First-principles data

[MACE-MPA-0 (machine-learned potential)] NiMo₃W₂ (space group No. 8): enthalpy of formation = 0.26 eV per atom
[HSE06] PbTi₄C₂Se (space group No. 187): enthalpy of formation = -0.97 eV per atom
[mBEEF] Rh₃V (space group No. 194) (remark: doubtful: it includes the strain energy of another functional's geometry): enthalpy of formation = -0.46 eV per atom
[mBEEF] InNi₂CoSb (space group No. 156): enthalpy of formation = -0.05 eV per atom